Relaxed structures from a DFT study of W on Al's site in Al2O3 (R-3c)

They can include metastable forms and reference structures, such as a clean host or a free molecule. Learned potentials proposed many of the starting structures, and made any amorphous part.

A periodic cell (Al75O114W, charge -3), relaxed in HSE06:
190
Lattice="4.7596 10.9917 -4.3321 7.1393 -9.6178 -4.3321 -11.8989 -1.374 -4.3321" pbc="T T T"
Al 0.003 0.018 -11.085
Al -0.007 -2.743 -10.599
Al -2.369 1.391 -10.581
Al 2.384 1.392 -10.571
O 1.648 -2.854 -9.75
O 4.034 -1.27 -9.75
O 6.23 -0.014 -9.764
O 4.074 1.234 -9.79
O -0.975 4.124 -9.784
O -3.089 -5.34 -9.703
O -0.909 -4.107 -9.732
O -3.103 -2.843 -9.741
O -0.719 -1.26 -9.741
O -3.297 0.003 -9.741
O 1.464 0.001 -9.745
O -0.726 1.265 -9.741
O -3.137 2.859 -9.748
O 1.665 2.853 -9.67
O -3.127 5.383 -9.743
Al 4.802 2.764 -9
Al -4.755 -5.488 -8.89
Al -0.009 -5.495 -8.906
Al -2.371 -1.372 -8.906
Al 2.387 -1.368 -8.909
Al 7.136 -1.371 -8.898
Al -4.775 2.742 -8.908
Al -0.044 2.777 -8.888
Al -2.377 6.857 -8.903
Al -4.762 -8.203 -8.51
Al -2.379 -4.127 -8.411
Al 2.376 -4.119 -8.429
Al -4.77 -0.009 -8.431
Al 0.005 0.015 -8.428
Al 4.782 0.018 -8.433
Al 9.539 -0.015 -8.418
Al -2.399 4.117 -8.434
Al -4.756 8.251 -8.411
Al 2.305 3.935 -8.042
O 3.524 2.616 -7.757
O 0.524 4.15 -7.763
O -3.823 -9.607 -7.563
O 0.761 -6.75 -7.606
O -6.224 -5.461 -7.564
O -1.44 -5.49 -7.581
O 3.298 -5.483 -7.593
O -4.039 -4.211 -7.59
O 0.734 -4.228 -7.585
O 5.477 -4.216 -7.593
O -6.4 -2.633 -7.581
O -1.651 -2.64 -7.574
O 3.109 -2.635 -7.59
O 7.864 -2.603 -7.569
O -3.842 -1.379 -7.582
O 0.922 -1.375 -7.587
O 5.682 -1.368 -7.583
O 10.44 -1.391 -7.557
O -6.419 -0.107 -7.586
O -1.66 -0.124 -7.596
O 3.125 -0.125 -7.608
O 7.887 -0.119 -7.574
O -4.05 1.481 -7.593
O 0.716 1.479 -7.566
O 5.597 1.455 -7.624
O -6.225 2.74 -7.579
O -1.505 2.741 -7.616
O 8.068 2.754 -7.581
O -4.05 4.011 -7.585
O 5.541 4.017 -7.591
O 3.09 5.541 -7.55
O -6.417 5.604 -7.588
O -1.705 5.625 -7.578
O -3.855 6.877 -7.573
O 0.911 6.865 -7.57
O -6.416 8.133 -7.581
O -1.652 8.131 -7.584
O -4.016 9.724 -7.568
O -6.422 -8.351 -7.549
O -1.622 -8.353 -7.531
O -4.031 -6.747 -7.547
O 10.229 1.464 -7.534
Al 2.405 -6.863 -6.753
Al -2.389 1.386 -6.777
Al -7.128 -6.863 -6.749
Al -4.762 -2.755 -6.737
Al 0.003 -2.752 -6.741
Al 9.522 -2.762 -6.728
Al 4.76 -2.746 -6.74
Al -7.17 1.372 -6.744
Al 2.468 1.388 -6.737
Al 7.175 1.364 -6.742
Al -4.777 5.495 -6.747
Al -0.052 5.505 -6.742
Al 4.768 5.462 -6.725
Al -2.373 9.618 -6.745
Al -2.37 -6.85 -6.628
Al 2.402 -9.632 -6.271
Al -4.752 -5.506 -6.256
Al 0.011 -5.501 -6.269
Al -7.135 -1.388 -6.264
Al -2.396 -1.38 -6.26
Al 2.382 -1.368 -6.268
Al 7.146 -1.366 -6.25
Al -4.78 2.744 -6.266
Al 4.813 2.721 -6.318
O 1.956 3.137 -6.295
Al 7.136 6.849 -6.262
Al -2.399 6.876 -6.261
Al 4.817 -5.502 -6.244
Al -9.55 2.769 -6.244
Al 2.364 6.834 -6.239
Al 0.115 2.73 -6.136
O -0.858 -6.862 -5.467
O -3.113 -5.567 -5.466
O -3.157 0.101 -5.451
O 1.671 0.132 -5.464
O -1.008 1.333 -5.483
O 3.884 1.39 -5.502
O 4.013 -9.741 -5.393
O 1.688 -8.13 -5.45
O 3.842 -6.866 -5.423
O 1.671 -5.603 -5.43
O 6.379 -5.547 -5.351
O -5.485 -4.016 -5.404
O -0.724 -4.023 -5.408
O 4.036 -4.001 -5.427
O -8.03 -2.781 -5.417
O -3.302 -2.753 -5.408
O 1.464 -2.766 -5.442
O 6.217 -2.731 -5.417
O -10.122 -1.508 -5.369
O -5.491 -1.494 -5.417
O -0.732 -1.502 -5.431
O 4.027 -1.479 -5.42
O -7.853 0.108 -5.409
O 6.413 0.111 -5.407
O -5.687 1.371 -5.421
O -7.861 2.637 -5.411
O -3.139 2.642 -5.434
O 6.432 2.628 -5.425
O -5.498 4.241 -5.425
O -0.747 4.247 -5.428
O 4.082 4.211 -5.409
O -3.318 5.5 -5.422
O 1.428 5.494 -5.388
O 6.224 5.493 -5.414
O 4.027 6.735 -5.415
O -0.751 6.767 -5.413
O 1.62 8.32 -5.414
O 6.423 8.335 -5.405
O 3.767 9.54 -5.389
O 6.332 -8.105 -5.268
O -10.369 1.433 -5.305
Al 0.007 0.01 -4.697
Al 2.315 3.93 -4.682
Al -2.393 -4.186 -4.571
Al 2.395 -4.123 -4.585
Al -4.774 -0.007 -4.58
Al 4.712 0.055 -4.597
Al -2.396 4.129 -4.586
Al 4.75 8.243 -4.592
Al 4.739 -8.254 -4.53
Al -9.499 0.035 -4.535
O 0.971 2.465 -4.479
Al 2.401 -6.86 -4.104
Al -4.752 -2.758 -4.089
Al -0.012 -2.801 -4.093
Al 4.773 -2.732 -4.097
Al -7.139 1.388 -4.089
Al -2.404 1.356 -4.142
Al 0.01 5.53 -4.075
Al 4.717 5.475 -4.088
Al 2.059 1.229 -3.655
O 3.123 -5.382 -3.26
O 0.927 -4.164 -3.257
O 3.122 -2.883 -3.256
O 0.784 -1.424 -3.267
O -1.597 -0.071 -3.308
O -6.206 0 -3.261
O -4.029 1.259 -3.267
O -1.693 2.884 -3.309
O -1.66 -2.914 -3.249
O -4.039 -1.279 -3.243
O 3.339 -0.048 -3.243
O 3.078 2.831 -3.236
O 3.122 5.386 -3.214
O 0.888 4.309 -3.088
Al 0.083 2.676 -2.873
Al -2.373 -1.42 -2.366
Al 2.408 -1.427 -2.391
W 0.114 0.269 -2.202

A periodic cell (Al75O114W, charge -4, net moment 1 μB), relaxed in HSE06:
190
Lattice="4.7596 10.9917 -4.3321 7.1393 -9.6178 -4.3321 -11.8989 -1.374 -4.3321" pbc="T T T"
Al 0.014 0.011 -11.095
Al -2.377 1.394 -10.579
Al 2.385 1.403 -10.589
Al -0.082 -2.828 -10.461
O -3.128 -5.433 -9.835
O -3.114 -2.873 -9.828
O 1.669 -2.839 -9.751
O -0.717 -1.158 -9.816
O -3.322 0.019 -9.764
O 1.48 0.035 -9.758
O -0.707 1.327 -9.79
O 4.039 -1.241 -9.745
O 6.219 0.007 -9.742
O 4.041 1.276 -9.748
O -3.115 2.869 -9.729
O 1.651 2.875 -9.745
O -0.93 4.137 -9.739
O -3.121 5.388 -9.721
Al -0.154 -5.324 -9.011
Al -2.38 -1.384 -9.011
Al -4.687 -5.474 -8.917
Al 2.393 -1.35 -8.907
Al 7.138 -1.379 -8.9
Al -4.811 2.801 -8.889
Al 0 2.771 -8.902
Al 4.762 2.765 -8.898
Al -2.398 6.881 -8.893
O -0.736 -3.46 -8.826
Al -0.014 0.036 -8.451
Al -4.763 -8.223 -8.422
Al 2.39 -4.135 -8.39
Al 4.764 0.011 -8.42
Al 9.525 -0.004 -8.421
Al -4.811 0.054 -8.419
Al -2.395 4.129 -8.409
Al 2.39 4.131 -8.411
Al -4.757 8.273 -8.424
Al -7.274 4.291 -8.033
Al -2.342 -3.742 -7.926
O -6.187 5.724 -7.756
O -1.617 0.114 -7.653
O -3.831 -9.592 -7.586
O -6.415 -8.343 -7.576
O -1.654 -8.337 -7.571
O -4.024 -6.753 -7.576
O -6.227 -5.507 -7.572
O -1.466 -5.457 -7.558
O 3.326 -5.499 -7.559
O -4.104 -4.251 -7.567
O 5.489 -4.231 -7.572
O -6.439 -2.63 -7.571
O 3.133 -2.628 -7.583
O 7.839 -2.64 -7.608
O 5.678 -1.369 -7.583
O -4.078 -1.312 -7.594
O 0.984 -1.335 -7.634
O 10.442 -1.35 -7.564
O -6.466 -0.078 -7.585
O 3.129 -0.102 -7.584
O 7.858 -0.099 -7.591
O -4.083 1.54 -7.573
O 0.734 1.502 -7.593
O 5.489 1.491 -7.58
O 10.239 1.508 -7.59
O 3.293 2.727 -7.597
O -1.468 2.783 -7.563
O 8.056 2.759 -7.567
O -4.034 4.034 -7.558
O 0.721 4.01 -7.583
O 5.483 4.002 -7.573
O -1.66 5.616 -7.569
O -3.8 6.917 -7.566
O -1.642 8.149 -7.558
O -6.393 8.189 -7.61
O -4.02 9.755 -7.575
O 0.726 -6.76 -7.535
O -6.273 2.808 -7.54
O 3.087 5.582 -7.505
O 0.898 6.858 -7.534
O 0.897 -4.266 -7.4
Al -0.141 -2.737 -7.22
Al -7.145 -6.859 -6.725
Al 2.364 -6.858 -6.718
Al -2.367 -6.833 -6.732
Al 9.475 -2.818 -6.721
Al -4.78 -2.723 -6.707
Al 4.759 -2.743 -6.725
Al -7.18 1.391 -6.716
Al -2.422 1.389 -6.7
Al 2.375 1.357 -6.745
Al 7.134 1.38 -6.733
Al -4.732 5.547 -6.728
Al -0.01 5.492 -6.731
Al -2.374 9.642 -6.738
W -2.233 -1.607 -6.561
Al 4.768 5.49 -6.62
Al 2.387 -9.608 -6.261
Al -4.778 -5.478 -6.252
Al -7.149 -1.358 -6.254
Al 7.137 -1.367 -6.262
Al -9.576 2.722 -6.314
Al -0.027 2.74 -6.264
Al 4.747 2.75 -6.261
O -7.785 4.982 -6.306
Al -2.37 6.891 -6.25
Al 0.033 -5.458 -6.232
Al 4.761 -5.498 -6.24
Al 2.34 -1.418 -6.23
Al -4.787 2.789 -6.228
Al 2.383 6.861 -6.235
Al 7.123 6.876 -6.242
O 6.375 0.128 -5.451
O 4.005 4.18 -5.456
O 6.252 5.485 -5.454
O 4.025 -9.73 -5.4
O 1.657 -8.144 -5.391
O 6.41 -8.132 -5.401
O -0.925 -6.873 -5.403
O 3.85 -6.877 -5.4
O -3.12 -5.612 -5.398
O 1.686 -5.64 -5.361
O 6.407 -5.604 -5.397
O -5.551 -4.024 -5.404
O 4.046 -4.013 -5.403
O -8.058 -2.722 -5.398
O 6.221 -2.741 -5.412
O -5.525 -1.477 -5.381
O 4.035 -1.487 -5.416
O -10.235 -1.45 -5.404
O -7.876 0.115 -5.405
O 1.658 0.117 -5.416
O -3.144 0.215 -5.385
O -10.461 1.366 -5.417
O -5.704 1.398 -5.405
O -0.924 1.408 -5.377
O 3.83 1.365 -5.422
O -7.919 2.611 -5.4
O 1.632 2.612 -5.441
O -3.128 2.688 -5.405
O 6.393 2.652 -5.401
O -0.754 4.235 -5.421
O -5.484 4.271 -5.376
O -3.29 5.519 -5.401
O 1.403 5.475 -5.443
O -0.748 6.764 -5.404
O 1.645 8.356 -5.4
O 6.439 8.408 -5.437
O 3.836 9.623 -5.399
O -3.417 -2.863 -5.312
O 1.548 -2.742 -5.32
O 4.014 6.755 -5.323
O -0.692 -4.139 -5.236
O -0.646 -1.438 -5.235
Al 2.368 4.083 -4.661
Al 4.757 -8.246 -4.564
Al -9.516 0.025 -4.567
Al -4.756 0.009 -4.587
Al 4.75 -0.006 -4.573
Al -2.384 4.13 -4.556
Al -2.356 -4.128 -4.539
Al 2.386 -4.123 -4.54
Al -0.002 0.016 -4.534
Al 4.803 8.277 -4.546
Al 0.031 -2.757 -4.179
Al 2.374 -6.86 -4.07
Al -4.758 -2.759 -4.063
Al 4.77 -2.757 -4.079
Al -7.136 1.435 -4.078
Al -2.403 1.366 -4.085
Al 2.373 1.355 -4.096
Al -0.001 5.471 -4.091
O 2.872 5.261 -3.419
O 3.294 -0.008 -3.25
O 3.081 2.816 -3.25
O 0.832 4.044 -3.283
O 3.132 -5.385 -3.245
O 0.939 -4.118 -3.191
O -1.655 -2.876 -3.206
O 3.15 -2.866 -3.21
O -4.034 -1.249 -3.232
O 0.745 -1.245 -3.192
O -6.221 0.019 -3.244
O -1.471 0.036 -3.189
O -4.045 1.28 -3.218
O 0.727 1.259 -3.241
O -1.673 2.854 -3.232
Al -2.367 -1.381 -2.417
Al 2.382 -1.381 -2.405
Al -0.032 2.724 -2.401
Al 0.011 -0.014 -1.914
